r2SCAN meta-GGA run on Ti5In2B8 (P-3m1) finished: atomic volume = 10.9 Å^3/atom
r2SCAN+rVV10 run on Cd8Cs16OTe15 (Pmn21) finished: atomic volume = 43.2 Å^3/atom
r2SCAN+rVV10 run on Ti4Hf15C16As4 (P-3m1) finished: formation energy ΔE_cp relative to the most competing phases = 30 meV/atom, DOS(E_F) = 0.23 per eV per atom
r2SCAN meta-GGA run on Mo3W4Sb4S14 (P-3) finished: calculated E_gap = 0.93 eV
r2SCAN meta-GGA run on NaV2O5 (Pmmn) finished: bulk modulus = 59 GPa
HSE06 hybrid DFT run on cubic CoO (Fm-3m) finished: largest site-resolved magnetic moment = 2.61 μB, J_s = 0.00 T [expt.: ordered moment 3.8 μB (rock salt, for Co)]
BEEF-vdW against the same mixture relaxed again run on Cu2NS4 (C2/m), compare: mixture (remark: relaxed again to a volume 9% larger than its try's) finished: BEEF-vdW energy relative to the mixture of competing phases = 55 meV/atom
r2SCAN meta-GGA run on GdFeO3-type VYO3, (120) surface plane (remark: may be polar) finished: specific surface energy = 1.60 J m-2
r2SCAN meta-GGA run on Sc7Au6AgO14 (P63/m), (10-10) surface plane finished: specific surface energy = 1.05 J m-2
r2SCAN meta-GGA run on Mg4As2Se (Fd-3m) finished: calculated E_gap = 0.97 eV
r2SCAN meta-GGA run on Y4Ba3O9 (R32), (01-12) surface plane finished: ionization energy = 4.13 eV
r2SCAN meta-GGA run on Y4TlNa3Se2S6 (R-3m) finished: calculated E_gap = 1.64 eV
r2SCAN meta-GGA run on WZr15N16 (Cmmm) finished: crystallographic density D_x = 7.73 g/cc, E_coh per atom = 7.12 eV per atom, DOS(E_F) = 0.28 per eV per atom
r2SCAN meta-GGA run on Ti2TcSi2 (P4/mbm) finished: formation energy from the elements = -0.80 eV per atom
r2SCAN meta-GGA run on Ni3Mn2La (Cmmm) finished: bulk modulus = 106 GPa
r2SCAN meta-GGA run on Hg2AgHf5 (P42/mcm) finished: crystallographic density D_x = 14.26 g/cc, formation energy ΔE_cp relative to the most competing phases = 126 meV/atom, E_coh per atom = 4.52 eV per atom, DOS(E_F) = 0.63 per eV per atom